Computed values

crystal; case; theory; remark; result
low-density amorphous InGaZnO4 (5.24 g/cm³); "O atom (neighbours Zn at 1.90 Å (which has 4 O), In at 2.08 Å (4 O), Zn at 2.16 Å (4 O), In at 2.23 Å (5 O); 3.98 Å from the defect) at an O vacancy (charge +2; the missing O was bonded to 3 In and 1 Zn; nearest metals In at 2.4 Å, In at 2.6 Å, Zn at 2.8 Å, In at 3.2 Å and Zn at 3.3 Å)"; r2SCAN with a full core hole; "such values missed their lab check; a learned potential made the glass; includes a lasting rearrangement of the glass"; "O K-edge onset energy relative to that of the same atom in the defect-free cell 0.31 eV; O K-edge XANES centroid shift (same atom, with defect minus without) -0.20 eV"
SiO2(101) surface (α-cristobalite) bearing 4.9 OH/nm² as single silanols; "reaction O-SiH2(NEt2)* + H2O → O-SiH2(OH)* + HNEt2 (co-reactant's ligand exchange; following O-H* + SiH2(NEt2)2 → O-SiH2(NEt2)* + HNEt2; the grafted Si is bonded to one O of the surface), 1.63 nm² cell"; rev-vdW-DF2//r2SCAN+rVV10; "r2SCAN+rVV10 missed its lab check on barriers; the saddle covers only part of the step"; "forward reaction barrier from the adsorbed state 0.52 eV; transition-state energy relative to the separated reactants -0.12 eV; activation energy of the reverse reaction starting from the adsorbed products 0.94 eV; overall reaction barrier, maximum energy rise from any state to a subsequent state, including product desorption 0.86 eV"